Computed values

DFT (r2SCAN) run on amorphous In-Ga-Zn oxide (In:Ga:Zn = 2:3:1), O atom (bonded to 2 In and 1 Ga; 3.11 Å from the defect) at interstitial H (charge -1; as H on metal; nearest metals In at 1.9 Å, In at 1.9 Å, In at 2.8 Å, Ga at 3.0 Å and Ga at 3.1 Å) (remark: not checked against measurements; a learned potential made the glass; usually not the lowest form at this charge; includes a lasting rearrangement of the glass; without the cell's charged background, about 0.2 eV higher per unit of positive charge; with the core hole its sign may differ) finished: O 1s BE shift (initial state only) vs. mean O BE of the defect-free film = -0.13 eV, defect-induced initial-state shift in the O 1s binding energy of the same atom = 0.04 eV
DFT (r2SCAN) run on amorphous In-Ga oxide (In:Ga = 1:5), O atom (bonded to 3 Ga; 3.73 Å from the defect) at interstitial H (charge -1; as a hydroxyl; nearest metals Ga at 2.4 Å, Ga at 2.5 Å, Ga at 2.5 Å, Ga at 2.7 Å and Ga at 2.8 Å) (remark: not checked against measurements; a learned potential made the glass; metals trap two of the electrons, and in HSE06 such forms are almost never as stable as charge +1; without the cell's charged background, about 0.2 eV higher per unit of positive charge; with the core hole its sign may differ) finished: O 1s BE shift (initial state only) vs. mean O BE of the defect-free film = 0.60 eV, defect-induced initial-state shift in the O 1s binding energy of the same atom = -0.14 eV
DFT (r2SCAN) run on amorphous InGaZnO4 generated with a cooling rate of 3 K/ps, O atom (bonded to 1 In and 2 Ga; 3.52 Å from the defect) at an O vacancy (charge +2; the missing O was bonded to 2 Ga and 2 Zn; nearest metals Ga at 2.1 Å, Zn at 2.2 Å, Zn at 2.3 Å, Ga at 2.4 Å and In at 3.4 Å) (remark: not checked against measurements; a learned potential made the glass; without the cell's charged background, about 0.2 eV higher per unit of positive charge; with the core hole its sign may differ) finished: O 1s BE shift (initial state only) vs. mean O BE of the defect-free film = 0.07 eV, defect-induced initial-state shift in the O 1s binding energy of the same atom = 0.40 eV